Simulation summary

SiO2 with an amorphous structure, reaction Si-O + HF → Si-F + H-O of one molecule with one Si-O bond, at one 1.65 Å bond picked for a low product, with the attacked Si bonded to 4 O, and the leaving O to 2 Si at an angle of 157° to the bond by rev-vdW-DF2 on r2SCAN+rVV10 geometries (remark: barely checked against measurements; a learned potential made the glass; probably about 0.2 eV too low, to judge by coupled cluster on molecules) -> transition-state energy (relative to the free gas and the empty glass) 0.71 eV, activation barrier (from the molecule's lowest state beside the bond) 0.91 eV